DFT results

PBEsol (partly with r²SCAN force constants) + T-matrix run on 4H-SiC [P63mc], interstitial As, 4H polytype, charge +5 (remark: not checked against measurements; the defect's scattering is probably a little low; a charged defect's resonance can depend on the cell's size; from a small supercell, whose images affect the defect strongly) finished: lowest resonant phonon-scattering frequency, sharp or broad, from the scattering phase shifts = 6.3 THz
PBEsol (partly with r²SCAN force constants) + T-matrix run on alpha-Ga2O3 [R-3c], C on Ga's site, charge +1, C relaxed off the site (remark: not checked against measurements; the defect's scattering is probably a little low; a charged defect's resonance can depend on the cell's size) finished: lowest resonant phonon-scattering frequency, sharp or broad, from the scattering phase shifts = 4.0 THz